clean AlN (10-10), reaction In(CH3)3(g) → In(CH3)2* + CH3* (dissociative adsorption; In(CH3)2 goes to the N atom and CH3 to the Al atom) at two top atoms that face each other across a trough (bare Al and bare N), 1.23 nm² supercell by rev-vdW-DF2//r²SCAN+rVV10 (remark: not checked against measurements) => E_ads of the unreacted molecule (negative = bound) -1.98 eV, energy change on going from the separated reactants to the product -2.20 eV
single Fe adatom at a close-packed step of fcc Co(100) by transition-state theory on r²SCAN+rVV10 with RPBE's prefactor (remark: this method missed its lab check on barriers) => terrace hopping rate per path at 25 °C 700 s⁻¹, terrace hopping rate per path at 100 °C 61000 s⁻¹, terrace hopping rate per path at 250 °C 9.9e+06 s⁻¹, terrace hopping rate per path at 400 °C 1.7e+08 s⁻¹
C (Fd-3m), Co at a substitutional site (Co_C), charge -1, spin 1, about C3v symmetry, nucleus: Co with 4 C at 1.76 Å, part of the defect and with the most spin by HSE06 => site spin magnetisation (Voronoi-cell integration) 1.291 electrons, spin-up minus spin-down s occupation in the atom's PAW sphere 0.006 electrons, p-orbital spin population in the atom's PAW sphere 0.232 electrons, atomic d spin population ρ_d (PAW sphere) 1.058 electrons
a single Co adatom on bare α-MoO3(010), unreacted with the surface by rev-vdW-DF2 (remark: the same calculation in r2SCAN+rVV10 missed its lab check; an atom lies within the surface) => binding energy relative to the free atom (positive = bound) 4.49 eV
NbI5 + (CH3)2NNH2 → Nb(CH3N(CH3)NH)I4 + HI (protonolysis, gas phase) by ωB97X-D3(BJ) => length of the first reactant's niobium–iodine bond undergoing reaction 2.60 Å, MBO of the reacting Nb–I bond in reactant 1 1.27, Hirshfeld charge of Nb in the first reactant 0.46 e, H–N interatomic distance for the bond undergoing reaction in the second reactant 1.01 Å, Mayer bond order in reactant 2 of the H–N bond involved in the reaction 0.99
Ba- and Ta-codoped o-ZrO2 (Pca2₁), Ba at 6.25% and Ta at 12.5% of the cation sublattice, σ = 0, single SQS configuration, Zr26Ta4Ba2O64 by r²SCAN+rVV10 => average dynamical charge of Ta, Born (transverse) 6.28 e, average dynamical charge of Zr, Born (transverse) 5.40 e, average dynamical charge of Ba, Born (transverse) 2.87 e, average dynamical charge of O, Born (transverse) -2.68 e
a-In-Ga-O (cation ratio In:Ga = 1:2), Ga atom (bonded to 5 O at 1.82 to 2.00 Å), pristine structure from quench run 5 by LAK on r²SCAN geometries (remark: such values missed their lab check; a learned potential made the glass) => ⁷¹Ga quadrupole coupling constant (C_Q) -8.0 MHz
rutile SnO2, vanadium atom occupying a Sn lattice site, most stable geometry for each charge state by r²SCAN (remark: the supercell may bias an open shell's anisotropy; not checked against measurements) => slope of defect formation energy vs. (001) biaxial tensile strain, charge state -1, Fermi level at VBM 35 meV/%, ∂E_form/∂ε for [100] uniaxial loading with free lateral relaxation, tensile strain positive, charge -1, Fermi energy at the VBM 7 meV/%
Si(100)-(2×1), with one H on each dimer atom, etch step (*Si)2(*SiH)CH + H2O2(g) → (*Si)(*SiH)CH(OH) + *Si(OH) (H2O2 breaking the C-Si back bond; C in place of the reacting Si atom), 1.18 nm² cell by HSE06-D3(BJ)//r²SCAN+rVV10 (remark: its k-points omit Γ, so the gap may be too wide) => calculated energy gap E_g of the thin slab with its surface states prior to the reaction 2.08 eV, E_HOMO (slab, before reaction, vs. vacuum) -5.43 eV, vacuum-referenced lowest unoccupied eigenvalue of the slab prior to the step -3.35 eV, calculated E_g (thin slab with surface states, after the step, any gaseous product desorbed) 2.28 eV, slab HOMO energy vs. vacuum after reaction, with any gas-phase product removed -5.26 eV, lowest unoccupied eigenvalue of the reacted slab, referenced to the vacuum level, with no gas-phase products present -2.98 eV
diamond-cubic Ge (Fd-3m), Au at a substitutional site (Au_Ge), at the measured lattice, charge 0, spin 1/2, about Cs symmetry, nucleus: Ge with 4 Ge at 2.43 to 2.46 Å, 4.73 Å from the atom with the most spin, mean of 2 alike by DD-PBE0 on HSE06 geometries (remark: sensitive to the k-mesh; rough, as it's sensitive to the k-mesh; the isotropic part lacks core polarization) => isotropic hyperfine coupling A_iso of the ⁷³Ge nucleus -4.97 MHz, anisotropic ⁷³Ge hyperfine coupling constant b (A∥ = a + 2b) -1.00 MHz
beta-Ga2O3 (C2/m), vacancy of Ga next to interstitial H, on the Ga site with 4 O neighbours at a mean 1.84 Å, net spin 1 μB at charge -1 and 0 μB at charge -2, in a metastable form at charge -2 by DD-r²SCAN (remark: the host also self-traps holes; such values missed their lab check) => vertical photoluminescence energy for hole capture at charge -2 1.74 eV, vertical optical transition energy for hole ionization at q = -1 4.45 eV
ordered Ga0.5Al0.5Sb (P-4m2), Zr atom occupying a Ga lattice site (Zr_Ga), alloy with ordered site occupancies by HSE06 (remark: spin-orbit coupling matters here, and is left out; less sure for a partly filled d or f shell; this method missed its lab check) => (+/0) charge transition level above the VBM 0.57 eV, (+/0) charge transition level below the CBM 0.52 eV
the reaction AlClI2* → AlI2* + Cl* on Al-terminated Ni2Al3(10-11) by harmonic transition-state theory on optB88-vdW//rev-vdW-DF2 (remark: the same calculation in rev-vdW-DF2 missed its lab check on barriers) => log10 of the forward rate constant in s⁻¹ at 200 °C 8.3, log10 of the forward rate constant in s⁻¹ at 300 °C 9.1, log10 of the forward rate constant in s⁻¹ at 400 °C 9.7, log10 of the reverse reaction rate per site in s⁻¹ at unit coverages and 300 °C 9.7, log10 of the reactive sticking probability at 300 °C 0.0
gas-phase dissociative ionization e⁻ + V(vinyl)4 → V(vinyl)3 + C2H3⁺ + 2 e⁻ by ωB97M-V//ωB97X-D3(BJ) (remark: not checked against measurements; far from the other functionals) => minimum energy thermochemically required for the reaction at 0 K 10.53 eV
monoclinic HfO2, complex of a S atom occupying an O lattice site and a vacant O site (S_O–Va_O), O sites: CN = 3 to Hf, d_avg = 2.08 Å, and CN = 3 to Hf, d_avg = 2.08 Å, M = 1 μB (q = +1), 0 μB (q = 0), metastable at q = 0 by HISS (remark: this method missed its lab check) => (+/0) charge transition level above the VBM 5.13 eV, (+/0) charge transition level below the CBM 1.44 eV
sphalerite ZnTe, Si atom occupying a Te lattice site (Si_Te), in the q = -2 charge state by r²SCAN => isotropic on-site force constant of Si 11.8 eV/Å²